| Compound | Space group | Method | Formation energy per atom [eV/atom] |
|---|---|---|---|
| ErPt2Si2 | P4/nmm | r2SCAN | -1.15 |
| Na3NdEr2Se6 | C2/m | r2SCAN+rVV10 | -1.98 |
| C30H2F20O4Pt | P-1 | r2SCAN+rVV10 | -0.72 |
| Y12Al7Ge | I4/mcm | r2SCAN | -0.48 |
| ScTiCuGa | F-43m | r2SCAN | -0.37 |
| Li3CoMnO6 | C2 | r2SCAN+U | -1.68 |
| BaGa4AmO8 | Imm2 | r2SCAN | -2.40 |
| C20H24 | R-3 | r2SCAN+rVV10 | -0.06 |
| CsCeMnO3 | Cmcm | r2SCAN+U | -2.53 |
| SrRu2Ga2C | P4/mmm | r2SCAN | -0.35 |
| Cd(PF6)Cl | P1 | r2SCAN+rVV10 | -2.52 |
| CuPuCl6 | C2/m | r2SCAN+rVV10 | -1.60 |
| C4H6N10 | P2_1/c | r2SCAN+rVV10 | 0.00 |
| Fe2CoPt3 | Cmmm | r2SCAN | -0.28 |
| Ta2MnCo3 | R-3m | r2SCAN | -0.12 |
| Ca4Ni4Si3 | Cmcm | r2SCAN | -0.54 |
| Ir2InSi | P2/m | r2SCAN | -0.43 |
| Mg2Ni3Sn | R-3m | r2SCAN | -0.20 |
| Pd3Au2In4 | C2/m | r2SCAN | -0.39 |
| Ti5Rh6Sn | Immm | r2SCAN | -0.78 |
| Zr6RhBi2 | P-62m | r2SCAN | -0.52 |
| Ti2PdZn8 | C2/m | r2SCAN | -0.21 |
| CaMn2O4 | Pnma | r2SCAN+U | -2.42 |
| PuBrF | P4/nmm | r2SCAN+U | -2.84 |
| SnIrTe | P2_1/c | r2SCAN | -0.40 |
| Sc2C | Fd-3m | r2SCAN | -0.57 |
| Ba3Au2Al2 | Immm | r2SCAN | -0.53 |
| Pd4CuSb2 | P4/mmm | r2SCAN | -0.32 |
| CaCuScS3 | Pnma | r2SCAN | -1.81 |
| TiTa3Nb | C2/m | r2SCAN | 0.03 |
| Ga2Te2Se | Imm2 | r2SCAN+rVV10 | -0.47 |
| Rb3NpPu2Te6 | C2/m | r2SCAN+rVV10 | -1.45 |